According to PBEsol, C₇Nb₂Ta₃V₂ (#160) has a density of states within about 0.4 eV of the Fermi level of 0.391 states/eV per atom, a shear modulus (Hill average) of 216.2 GPa, a Young's modulus (Hill average) of 531.0 GPa, an elastic constant C11 of 598.7 GPa, an elastic constant C12 of 162.3 GPa and an elastic constant C13 of 214.1 GPa.

At the PBEsol+SOC level, a (001) slab of LiN₂U (#141) (11.0 Å thin film) shows a surface energy of 0.88 J/m2.

According to HSEsol, a (100) slab of CrB-type BTi (6.5 Å thin film) (remark: doubtful: it includes the strain energy of another functional's geometry) has a surface energy of 3.73 J/m2.

According to SevenNet-l3i5+D3(BJ) (machine-learned potential), PRbS₃ (#71) has a volume of 26.6 Å³/atom.

At the LDA level, KNaSe₂Zn (#15) (remark: doubtful: it includes the strain energy of another functional's geometry) shows a formation energy of -0.97 eV/atom.

At the r2SCAN level, a neutral Na monovacancy (VNa) in BiNaO₆Ti₂ (#99) (vs. pure elements, 40 atoms/cell) shows a formation energy of 4.85 eV.

According to PET-OMat-S (machine-learned potential), a neutral H interstitial defect (Hᵢ) in AlBaO₆Ti₂ (#8) (vs. pure elements, 30 atoms/cell) has a formation energy of 0.67 eV.

According to MS-B86bl, C₃N₄Nb₄Ta₃ (#156) has a density of states within about 0.4 eV of the Fermi level of 0.448 states/eV per atom.

At the r2SCAN level, a (100) slab of CdHg₂S₃ (#44) (4.1 Å thin film) shows a calculated smallest direct gap of 1.743 eV.

At the r2SCAN level, a (11-20) slab of CaGe₂LaNi₄ (#187) (10.2 Å thin film) shows a density of states within about 0.2 eV of the Fermi level of 0.646 states/eV per atom.

According to PBEsol, a substitutional Pt impurity at the Ni site (PtNi) (site 2 of 3) in Fe₅MnNi₆ (#123) (x_Pt = 16.7%) has a density of states within about 0.4 eV of the Fermi level of 0.927 states/eV per atom, a spin polarisation near the Fermi level of -14.61 %, a net spin moment of the cell of 17.99 μB and a largest spin moment on one atom of 2.660 μB.

At the PBEsol level, the (10-10) surface of UIrAl (P-62m) (5.9 Å film) shows a surface energy of 1.99 J/m2.

At the r2SCAN level, Ag₂GaSnSr (#44) shows a lattice constant a of 4.411 Å, a lattice constant b of 4.587 Å and a lattice constant c of 11.63 Å.

According to PBEsol, a (100) slab of BiCuS₂ (#43) (3.8 Å thin film) has a mean distance to the nearest neighbour of 2.292 Å, a distance between the film's outermost nuclei of 1.822 Å and a shortest distance between two atoms of 2.200 Å.

As measured, Nb2O5 (amorphous) has a band gap of 3.4 eV. According to HSE06+D3, Nb2O5 (Pmmn) has a calculated band gap of 3.77 eV.

At the r2SCAN level, Al₂Ga₂NP₃ (#8) shows a formation energy of -0.63 eV/atom.